According to r²SCAN ΔSCF on r²SCAN+rVV10 geometries, a surface Ga atom (bonded to 5 O; 1.7 Å below the adsorbate-free surface's top heavy atom) beside the adsorbed product of the step TiCl4 → TiCl3* + Cl* on clean β-Ga2O3(010) surface (surface coverage 0.73 nm⁻²) (remark: its lab check passed, but had no case like this; the surface is metastable, as it has a lower form; the product may have lower forms) has a Ga 2p3/2 binding energy shift relative to the substrate peak of 0.77 eV, an initial-state Ga 2p3/2 chemical shift referenced to the substrate signal of 0.87 eV and a ΔBE_final(Ga 2p3/2) vs. substrate peak of -0.10 eV. According to HSE06 ΔSCF on r²SCAN+rVV10 geometries, a surface Ga atom (bonded to 3 N, and to N of the adsorbate; level with the adsorbate-free surface's top heavy atom; Ga-N 1.86 to 2.00 Å, Ga-adsorbate N 2.15 Å) beside the adsorbed product of the step NH3 → NH2* + H* (NH3 dissociates at a bond to H) on clean (10-10) surface of GaN (surface coverage 1.01 nm⁻²) (remark: its lab check passed, but had no case like this; the product may have lower forms) has a Ga 2p3/2 binding energy shift relative to the substrate peak of 0.39 eV.